Calculated properties

short-circuited Pt(001)/KNbO3(001)/Pt(001) capacitor with a tetragonal P4mm film, 16 cation planes thick, ending in NbO2 below and KO above, fcc Pt strained to fit the film, abrupt single-domain model, polarized toward the top interface, at the interface that the polarization points toward / r2SCAN+rVV10 (remark: not checked against measurements) / number of contacts per unit area between film O and electrode Pt atoms: 6.3 per nm² / min. contact length (film O to electrode Pt): 2.22 Å / interatomic distance averaged over O(film)···Pt(electrode) contacts: 2.22 Å / number of contacts per unit area between film K and electrode Pt atoms: 31.7 per nm² / min. contact length (film K to electrode Pt): 2.80 Å / interatomic distance averaged over K(film)···Pt(electrode) contacts: 3.50 Å